Computed values

Calculations on a 2D slab of TaMoSe4 [C2/m] (3-layer) with r2SCAN yield an E_vac − EF of 5.62 eV.